[GW (G0W0@PBE)] rhombohedral Al₂O₃ (alumina) (R3̄): calculated minimum direct band gap = 8.508 eV; vs expt.: Al2O3 (hR10, R-3c): band gap 8.7 eV (ceramic, >99% purity)
[HSE06 hybrid DFT] PbGeSiO6 (P2), on the lattice of SnGeSiO6: calculated minimum direct band gap = 3.132 eV